Computed values

Crystal; Theory; Remark; Result
amorphous Fe69Cr21Nb10; r2SCAN meta-GGA; "a learned potential made the glass; some cells are partly ordered"; "harmonic specific heat at 100 K 0.241 J/(g K); harmonic specific heat at 150 K 0.321 J/(g K); harmonic specific heat at 200 K 0.360 J/(g K); harmonic specific heat at 250 K 0.382 J/(g K); harmonic specific heat at 300 K 0.394 J/(g K); harmonic specific heat at 400 K 0.407 J/(g K)"
amorphous Al51Si49 oxynitride with 37% N; r2SCAN+rVV10; a learned potential made the glass; "harmonic specific heat at 500 K 0.987 J/(g K); harmonic specific heat at 600 K 1.05 J/(g K)"